Calculated properties

[DFT (r2SCAN)] Ti2AlC (No. 194), vacancy-mediated migration of chromium, replacing aluminum, with an aluminum-site vacancy as its partner (remark: this method missed its lab check): activation energy of diffusion at a fixed vacancy concentration = 0.76 eV
[rev-vdW-DF2] HI adsorbed on Si-terminated Mo3Si(110) precovered with 5.9 I per nm², 1.35 nm² cell: r(I–H) within the adsorbate = 1.64 angstrom
[hybrid DFT (HSE06)] Si, arsenic–sulfur defect pair (As_Si–S_Si), charge 0, spin 1/2, about Cs symmetry, nucleus: S with 3 Si at 2.28 to 2.31 Å, part of the defect, 2.3 Å from the atom with the most spin (remark: the cell is far too small for this state; the isotropic part lacks core polarization): isotropic ³³S hyperfine constant = 161 MHz, b(³³S) [A∥ = a + 2b] = 1.81 MHz
[RPBE//rev-vdW-DF2] SiH3Cl* → SiH2Cl* + H* on CoSi2(111), Si-terminated, 6.3 CH2CHCH2 nm⁻² precoverage, lateral cell area: 1.12 nm² (remark: the surface itself rearranges; the barrier may be too high, as the path starts above the reactants' lowest state; the layer rearranges into a higher form than its reference, and a lower one may exist; the search may have missed a lower arrangement of the layer; a lower path may have been missed; DFT didn't follow the whole path; the reactant is unbound in this method, so this means little): reaction barrier measured from the adsorbed reactant = 2.76 eV